[DFT (r2SCAN)] AlZrSbO6 (P42nm): elastic modulus c11 = 289 GPa, elastic modulus c12 = 177 GPa, elastic modulus c13 = 144 GPa, elastic modulus c33 = 458 GPa, elastic modulus c44 = 112 GPa, elastic modulus c66 = 207 GPa